Computed values

Crystal; Space group; System; Theory; Remark; Result; experiment
In3Ga2PAs4(010) surface; Cm; slab thickness = 4.2 Å; r2SCAN; -; E_vac − E_VBM 5.44 eV; -
AsP3; R3; neutral As antisite on the P site, periodic cell with 36 atoms; SCAN+rVV10; -; "calculated largest energy gap near the Fermi level 1.312 eV; calculated energy separation between the highest filled and lowest empty states 1.312 eV"; -
Sc8Fe2In3Ga3; I4/mmm; -; r2SCAN; -; DOS near EF (about ±0.4 eV) 0.474 states/eV per atom; -
Ba4PdSeI2; P2/m; neutral Pd monovacancy, 32-atom simulation cell, with respect to the elemental phases; r2SCAN; -; energy of formation 1.56 eV; -
TiAl3-type Pd3In; I4/mmm; Cu substituting for In, 1 in 8; r2SCAN; -; "a 4.075 Å; unit cell dimension c 7.594 Å; avg. dopant–NN distance (12 neighbors) 2.771 Å; per-atom volume change ΔV/V0 -1.350 %"; -
Cs2MoOBr5(100) surface; I4mm; slab thickness = 15.0 Å; PET-OMat-S+D3(BJ) (machine-learned potential); -; γ_surf 0.16 J/m^2; -
AuNi5Te8; I-4m2; neutral Te monovacancy (next to 4 Ni), 28-atom simulation cell, with respect to the elemental phases; HSE06; doubtful: it includes the strain energy of another functional's geometry; energy of formation 1.44 eV; -
CdP2; Pna21; Ni substituting for Cd, 1 in 8; DD-PBE0; -; calculated largest energy gap near the Fermi level 0.911 eV; undoped CdP2 (phase not stated): band gap 1.93 eV (approximate)
vacancy-ordered double perovskite K2TiCl6; -; -; HSE06; -; "calculated largest energy gap near the Fermi level 3.453 eV; calculated energy separation between the highest filled and lowest empty states 3.453 eV"; -
MgAgCl3(11-20) surface; R-3; slab thickness = 6.5 Å; HISS; -; calculated bandgap 5.34 eV; -
Ti4SbN2S; P-6m2; neutral Sb monovacancy, periodic cell with 32 atoms; r2SCAN; doubtful: the average over energy may be far from the value at the Fermi level itself, and can even change the other way; DOS near EF (about ±0.4 eV) 0.529 states/eV per atom; -
Sc3ZnN; Imma; neutral Zn antisite on the N site, periodic cell with 30 atoms; HSE06; doubtful: the moment doesn't fit the electron count, so bands are partly filled on this k-mesh; "calculated energy separation between the highest filled and lowest empty states 0.000 eV; total spin magnetic moment of the cell 0.750 Bohr magnetons; largest local magnetic moment (spin contribution) 0.082 Bohr magnetons"; -
FeCo7Ni2; P3m1; Zn-on-Co substitution (site 3 of 7), 14.3% Zn-doped; MGGAC; -; "DOS near EF (about ±0.4 eV) 0.619 states/eV per atom; spin polarization near EF -56.17 %; largest local magnetic moment (spin contribution) 2.806 Bohr magnetons"; -
CoPt2Pd(11-20) surface; R-3m; slab thickness = 8.1 Å; HSE12; -; calculated bandgap 0.00 eV; -
Ba3CaLa2Nb2O12; Pm; -; PBEsol; -; atomic volume 15.4 Å3/atom; -
MoB; I41/amd; (100) surface, 4.7 Å film; HSE12s; -; calculated bandgap 0.00 eV; bulk MoB (α, I41/amd): band gap 0 eV (metallic, no gap)
FeIr2Ni8; C2/m; (110) surface, 10.3 Å film; vdW-DF; -; magnetic moment 0.75 μB/atom; -
Ta2W5; R-3m; Mo-on-W substitution (next to 4 Ta and 4 W), 1 out of 20; r2SCAN+SOC; -; DOS near EF (about ±0.4 eV) 0.396 states/eV per atom; -
half-Heusler ScNiSb(110) surface; -; slab thickness = 12.8 Å; LAK; -; E_vac − E_VBM 3.90 eV; -
NaSr3Sb2H; Immm; -; r2SCAN; -; atomic volume 29.7 Å3/atom; -
Co2Ni; I4/mmm; (110) surface, 5.2 Å film; PET-OMat-S (machine-learned potential); -; γ_surf 2.55 J/m^2; -
Cd2Hg3S3Se2(010) surface; Imm2; slab thickness = 8.5 Å; HSE06; -; calculated smallest valence-to-conduction band gap at the same k-point 1.613 eV; -
ZnTa2O6; Imm2; -; HISS; -; "calculated smallest valence-to-conduction band gap at the same k-point 5.323 eV; hole effective mass (harmonic mean over directions) 1.468 mₑ"; ZnTa2O6 (Pbcn): band gap 4.36 eV
MgGdIn; P-62m; -; r2SCAN; doubtful: the average over energy may be far from the value at the Fermi level itself, and can even change the other way; "DOS near EF (about ±0.4 eV) 0.339 states/eV per atom; spin polarization near EF 20.89 %"; -